DFT results

According to LAK on r2SCAN geometries, an In atom (bonded to 6 O; 3.38 Å from the defect) at an O vacancy holding one H (charge +1; as H on metal; the missing O was bonded to 1 In, 1 Ga and 2 Zn; nearest metals In at 1.9 Å, Zn at 2.0 Å, Zn at 2.1 Å, Ga at 2.2 Å and Ga at 3.6 Å) in amorphous In-Ga-Zn oxide (In:Ga:Zn = 2:1:1) (remark: such values missed their lab check, which had only other elements; a learned potential made the glass; the sign means little, as η is near 1) has a nuclear quadrupole interaction constant C_Q(¹¹⁵In) of 124 MHz. At the DFT (r2SCAN) level, an In atom (bonded to 5 O; to 6 O without the defect; 2.49 Å from the defect) at an O vacancy (charge 0; the missing O was bonded to 4 In; nearest metals In at 1.7 Å, In at 2.1 Å, In at 2.5 Å, In at 2.6 Å and Ga at 3.8 Å) in In-Ga-O in the amorphous phase (In:Ga at. ratio 1:1) (remark: such values missed their lab check, which had only other elements; a learned potential made the glass; includes a lasting rearrangement of the glass) shows a nuclear quadrupole interaction constant C_Q(¹¹⁵In) of 211 MHz and a quadrupole asymmetry parameter η of 0.78. At the r2SCAN with semicore states level, an In atom (bonded to 6 O at 2.13 to 2.36 Å) in amorphous In-Ga-Zn oxide (In:Ga:Zn = 5:1:6) (defect-free, quenched sample 4) (remark: such values missed their lab check, which had only other elements; a learned potential made the glass) shows a nuclear quadrupole interaction constant C_Q(¹¹⁵In) of 225 MHz. At the DFT (r2SCAN) level, an In atom (bonded to 6 O; 2.54 Å from the defect) at interstitial H (charge +1; as a hydroxyl; nearest metals Zn at 2.2 Å, In at 2.5 Å, In at 2.6 Å, Ga at 2.6 Å and In at 2.7 Å) in amorphous InGaZnO4 (remark: such values missed their lab check, which had only other elements; a learned potential made the glass) shows a nuclear quadrupole interaction constant C_Q(¹¹⁵In) of -97 MHz and a quadrupole asymmetry parameter η of 0.54.